Computed values

HfZrC (No. 160) by SevenNet-l3i5 (machine-learned potential) → c44 21.51 GPa, Voigt-Reuss-Hill Poisson ratio ν_VRH 0.339, polycrystalline longitudinal sound velocity 4.467 km s⁻¹, shear sound speed (polycrystalline) 2.205 km s⁻¹, elastic Debye temperature θ_D 284.1 K
AgMo (No. 51) by PBEsol → lowest optical phonon frequency at Γ (imaginary shown as negative) -106.2 cm^-1